{"formula": "NiCuO2", "sg": "I4122", "xc": "RPA@r2SCAN", "enthalpy of mixing ΔH_mix from the P42/mmc end members CuO and NiO [meV atom⁻¹]": 9.065}